Computed values

monoclinic scandium arsenate (ScAsO₄) (space group #13) was studied in PBE, where its theoretical min. direct gap equals 2.82 eV.
In experiments on CuP2 (P21/c), the density is 4.2 g/cm³ (CuP2 type, 298 K). Within HSE06, monoclinic copper diphosphide (CuP₂) (space group #14) is found to have a theoretical min. direct gap of 1.60 eV, a theoretical density of 4.29 g/cm^3 and a decomposition energy ΔE_d (compound minus competing phases) of -40 meV atom⁻¹.
Within HSE06, Tl2SeS (space group Fmmm) is found to have a theoretical min. direct gap of 1.27 eV.
Within PBE0, triclinic KMg₂(CO₃)₂(HCO₃)·2H₂O (space group #1) is found to have a theoretical min. direct gap of 7.19 eV, a theoretical density of 2.37 g/cm^3 and a decomposition energy ΔE_d (compound minus competing phases) of 71 meV atom⁻¹.